Crystal & Space group & Case & Method & Remark & Result \\
\hline
B1 Ca1 Pt3 & P-6m2, No. 187 & neutral N interstitial (N(i)), 30-atom supercell & rev-vdW-DF2 & - & electronic DOS in a window of about ±0.4 eV centered on the Fermi energy 0.309 states/eV per atom \\
MoPt2-type WPt2 & - & Y substituting for Pt (Y(Pt)), 1/18 substitution & r²SCAN & - & electronic DOS in a window of about ±0.4 eV centered on the Fermi energy 0.573 states/eV per atom \\
BaMgAu & P-6m2 & neutral C interstitial, 24-atom cell & LDA & - & electronic DOS in a window of about ±0.4 eV centered on the Fermi energy 0.617 states/eV per atom \\
silver bismuth ditelluride (AgBiTe2) & R-3m, No. 166 & P substituting for Te (P(Te)), 1/14 substitution & HSE06 & - & electronic DOS in a window of about ±0.4 eV centered on the Fermi energy 0.270 states/eV per atom \\
Ag9 Au1 Pt17 & I4mm, No. 107 & - & HSE06 & - & electronic DOS in a window of about ±0.4 eV centered on the Fermi energy 0.693 states/eV per atom \\
Ag4 Al7 Ca3 & P-1, No. 2 & neutral Ca vacancy defect (Vac(Ca)) (17-fold site), 28-atom supercell & r²SCAN & - & electronic DOS in a window of about ±0.4 eV centered on the Fermi energy 0.347 states/eV per atom \\
Nb1 S1 Se3 W1 & Pmn21, No. 31 & Cl substituting for S (Cl(S)), 1/4 substitution & r2SCAN+D3(BJ) & - & electronic DOS in a window of about ±0.4 eV centered on the Fermi energy 0.352 states/eV per atom \\
TaNbB2 & P4/mmm & - & HSE06 & - & electronic DOS in a window of about ±0.4 eV centered on the Fermi energy 0.154 states/eV per atom; alloy formation enthalpy from the Fm-3m parent compounds TaB and NbB -1.264 meV per atom \\
Cu1 Ir9 V2 & P4/mmm, No. 123 & - & GGA-PBEsol & - & electronic DOS in a window of about ±0.4 eV centered on the Fermi energy 0.800 states/eV per atom \\
Cl1 Mo3 S7 Zr1 & P1, No. 1 & two solute atoms far from each other & r2SCAN-L & - & electronic DOS in a window of about ±0.4 eV centered on the Fermi energy 0.380 states/eV per atom \\
β-wolfram & - & substitutional Mo (Mo(W)) (12-fold site), 1/32 substitution & HISS & - & electronic DOS in a window of about ±0.4 eV centered on the Fermi energy 0.233 states/eV per atom \\
Ca1 Cu1 O2 & Cmcm, No. 63 & - & HSE06 & doubtful: the k-points may have missed a band edge, or a crossing of bands & electronic DOS in a window of about ±0.4 eV centered on the Fermi energy 0.114 states/eV per atom \\